Calculated properties

crystal	space group	theory	bulk modulus B [GPa]
BiInTe2	#166	PET-OMAD-S (machine-learned potential)	37
TaRh2Cu	#47	DFT-PBEsol	241
Mo2PtNi	#47	MACE-MPA-0 (machine-learned potential)	258
Mg10GdY	#12	MACE-MPA-0 (machine-learned potential)	39
VNb2	I4/mmm	DFT-PBEsol	183
Gd3RbK2S6	#12	SevenNet-l3i5 (machine-learned potential)	42
Cr2MoSi	Ama2	DFT-PBEsol	263
HfRh2Pd	P4/mmm	DFT-HSE06	225
Sc4Se5S	Fdd2	PET-MAD-S 1.6 (machine-learned potential)	50
HfCu4Al	#216	HISS+SOC	139
Ta2CoAl3	#166	DFT-PBEsol	184
Pb2CaS3	#164	PET-OMat-S (machine-learned potential)	54
SnPb3Ge4	P3m1	DFT (LDA)	48
aluminum monoxycarbide (Al2CO)	#122	DFT-PBEsol	160
Rb3AlGa2O6	C2/m	MACE-MPA-0 (machine-learned potential)	102
Mg3Te2Se	#71	SevenNet-0 (machine-learned potential)	54